compound	symmetry	theory	result
orthorhombic Ag2SbAsS4	Imma	r²SCAN	intensity reflection coefficient at 450 nm 57 %; intensity reflection coefficient at 550 nm 57 %; intensity reflection coefficient at 633 nm 55 %; intensity reflection coefficient at 650 nm 54 %
tetragonal HfFe2Si2	I4/mmm	r²SCAN	Hf 5d PDOS at EF (states/eV/Hf atom) 0.28; Fe 3d PDOS at EF (states/eV/Fe atom) 0.37; Si 3p PDOS at EF (states/eV/Si atom) 0.085